Calculated properties

HF/a-HfO<sub>2</sub> (coverage 15.1 nm⁻², clean starting surface), simulation cell with a 1.20 nm² cross-section parallel to the surface
functional: r2SCAN+rVV10
remark: a rebuilt layer, which a real surface needn't reach; one patch of a glass that a learned potential made
mean d(Hf–O) of intact back bonds before modification (lifted surface Hf bearing 6 added F): 2.194 Å
mean d(Hf–O) of intact back bonds after modification (lifted surface Hf bearing 6 added F): 2.158 Å